First-principles data

compound, system, theory, remark, total electron-impact ionization cross section at 10 eV [Å²], total electron-impact ionization cross section at 12 eV [Å²], total electron-impact ionization cross section at 15 eV [Å²], total electron-impact ionization cross section at 20 eV [Å²], total electron-impact ionization cross section at 30 eV [Å²], total electron-impact ionization cross section at 50 eV [Å²]
gaseous Al(CF3), name: (trifluoromethyl)aluminium, binary-encounter-Bethe (BEB) theory on Hartree-Fock orbitals with an ωB97M-V threshold, not checked against measurements, 0.231, 0.691, 1.31, 2.36, 4.45, 6.44
gaseous SiMe(OMe), name: methoxo(methyl)silicon, binary-encounter-Bethe (BEB) theory on Hartree-Fock orbitals with an ωB97M-V threshold, not checked against measurements, 0.437, 0.946, 1.87, 4.12, 7.43, 10.1
gaseous GeMeI, name: iodo(methyl)germanium, binary-encounter-Bethe (BEB) theory on Hartree-Fock orbitals with an ωB97M-V threshold, not checked against measurements, 0.349, 1.68, 3.77, 6.76, 10.2, 12.2
gaseous SiCl2I2, name: dichlorodiiodosilane, binary-encounter-Bethe (BEB) theory on Hartree-Fock orbitals with an ωB97M-V threshold, not checked against measurements, 0.0543, 0.984, 3.65, 8.40, 14.1, 17.9
gaseous SiMe2(CF3), name: dimethyl(trifluoromethyl)silicon, binary-encounter-Bethe (BEB) theory on Hartree-Fock orbitals with an ωB97M-V threshold, not checked against measurements, 0.257, 0.522, 1.14, 3.23, 7.24, 11.1
gaseous TaF2, name: tantalum difluoride, binary-encounter-Bethe (BEB) theory on Hartree-Fock orbitals with an ωB97M-V threshold, not checked against measurements; Hartree-Fock's electronic state may differ from DFT's; a ground state's spin is unsure, 0.263, 0.784, 1.45, 2.54, 4.38, 5.91
gaseous TeCl(OMe), name: chloro(methoxo)tellurium, binary-encounter-Bethe (BEB) theory on Hartree-Fock orbitals with an ωB97M-V threshold, not checked against measurements, 0.390, 0.917, 2.25, 4.84, 8.48, 11.4
gaseous Ti(SH)3, name: tris(sulfanyl)titanium, binary-encounter-Bethe (BEB) theory on Hartree-Fock orbitals with an ωB97M-V threshold, not checked against measurements; its ionization threshold is unsure; Hartree-Fock's electronic state may differ from DFT's, 0.454, 1.44, 3.83, 7.75, 12.2, 15.2
gaseous FeCl2(CO), name: carbonyldichloroiron, binary-encounter-Bethe (BEB) theory on Hartree-Fock orbitals with an ωB97M-V threshold, not checked against measurements; Hartree-Fock's electronic state may differ from DFT's, 0.0147, 0.296, 1.78, 4.26, 7.88, 11.0
gaseous AsH2(OiPr), name: isopropoxyarsine, binary-encounter-Bethe (BEB) theory on Hartree-Fock orbitals with an ωB97M-V threshold, not checked against measurements, 0.0126, 0.408, 1.57, 4.53, 8.98, 12.7
gaseous Ru(CO)4(N2), name: tetracarbonyl(dinitrogen)ruthenium, binary-encounter-Bethe (BEB) theory on Hartree-Fock orbitals with an ωB97M-V threshold, not checked against measurements; Hartree-Fock's electronic state may differ from DFT's, 0.546, 1.17, 2.27, 4.48, 9.90, 15.2
gaseous AsI3, name: arsenic triiodide, binary-encounter-Bethe (BEB) theory on Hartree-Fock orbitals with an ωB97M-V threshold, not checked against measurements, 0.236, 2.18, 5.94, 11.0, 16.3, 19.2
gaseous ZrEt4, name: tetraethylzirconium, binary-encounter-Bethe (BEB) theory on Hartree-Fock orbitals with an ωB97M-V threshold, not checked against measurements; Hartree-Fock's electronic state may differ from DFT's, 0.777, 2.16, 4.85, 11.2, 20.0, 27.0
gaseous IrH(CO)4, name: tetracarbonylhydridoiridium, binary-encounter-Bethe (BEB) theory on Hartree-Fock orbitals with an ωB97M-V threshold, not checked against measurements; Hartree-Fock's electronic state may differ from DFT's, 0.261, 0.797, 1.90, 4.06, 8.95, 13.6
gaseous Ga(NH2), name: amidogallium, binary-encounter-Bethe (BEB) theory on Hartree-Fock orbitals with an ωB97M-V threshold, not checked against measurements, 0.165, 0.744, 1.56, 2.83, 4.41, 5.65
gaseous GaH2(OiPr), name: dihydrido(isopropoxo)gallium, binary-encounter-Bethe (BEB) theory on Hartree-Fock orbitals with an ωB97M-V threshold, not checked against measurements, 0.0116, 0.253, 1.31, 4.12, 8.34, 12.0
gaseous TeMe(SH), name: methyl(sulfanyl)tellurium, binary-encounter-Bethe (BEB) theory on Hartree-Fock orbitals with an ωB97M-V threshold, not checked against measurements, 0.573, 1.62, 3.47, 6.38, 9.95, 12.2
gaseous InCl(AsH3), name: (arsine)chloroindium, binary-encounter-Bethe (BEB) theory on Hartree-Fock orbitals with an ωB97M-V threshold, not checked against measurements, 0.247, 1.04, 3.03, 6.28, 9.95, 12.5
gaseous BMe2(NHtBu), name: (tert-butylamino)dimethylborane, binary-encounter-Bethe (BEB) theory on Hartree-Fock orbitals with an ωB97M-V threshold, not checked against measurements, 0.0960, 0.407, 1.77, 6.27, 13.1, 18.9
gaseous AlClI, name: chloroiodoaluminium, binary-encounter-Bethe (BEB) theory on Hartree-Fock orbitals with an ωB97M-V threshold, not checked against measurements, 0.303, 1.13, 3.10, 6.15, 9.47, 11.4
gaseous IrMeCl2, name: dichloro(methyl)iridium, binary-encounter-Bethe (BEB) theory on Hartree-Fock orbitals with an ωB97M-V threshold, not checked against measurements; Hartree-Fock's electronic state may differ from DFT's, 0.0336, 0.250, 1.61, 4.81, 9.31, 13.0
gaseous SOBr, name: bromooxosulfur, binary-encounter-Bethe (BEB) theory on Hartree-Fock orbitals with an ωB97M-V threshold, not checked against measurements, 0.0321, 0.205, 1.16, 2.87, 5.35, 7.42
gaseous In(acac)3, name: tris(acetylacetonato)indium, binary-encounter-Bethe (BEB) theory on Hartree-Fock orbitals with an ωB97M-V threshold, not checked against measurements, 1.02, 2.30, 5.09, 13.5, 27.6, 40.9
gaseous GaMe2(nPr), name: dimethyl(propyl)gallium, binary-encounter-Bethe (BEB) theory on Hartree-Fock orbitals with an ωB97M-V threshold, not checked against measurements, 0.150, 0.674, 2.06, 6.05, 11.6, 16.3